Simulation summary

When TiPd<sub>5</sub>P (space group P4/mmm) is calculated with r2SCAN, the formation energy is -0.6 eV per atom.
When Rb<sub>2</sub>Np<sub>2</sub>ZrS<sub>6</sub> (space group C2/m) is calculated with r²SCAN+rVV10, the formation energy is -1.9 eV per atom.
We ran r2SCAN on Cs<sub>4</sub>Ca<sub>3</sub>H<sub>10</sub> (space group I4/mmm) and found that its formation energy is -0.5 eV per atom.
We ran r2SCAN on K<sub>3</sub>Ca<sub>2</sub>PuO<sub>6</sub> (space group C2/m) and found that its formation energy is -2.7 eV per atom.
We ran r2SCAN on SrLa<sub>3</sub>Co<sub>8</sub>P<sub>8</sub> (space group P4/mmm) and found that its formation energy is -1.0 eV per atom.
We ran r²SCAN+rVV10 on In3ZrSe6 (space group P21/m) and found that its formation energy is -0.8 eV per atom.
When TlAg<sub>2</sub>AsS<sub>4</sub> (space group I222) is calculated with r2SCAN, the formation energy is -0.2 eV per atom.
When SrAu<sub>3</sub> (space group Pmmm) is calculated with r2SCAN, the formation energy is -0.6 eV per atom.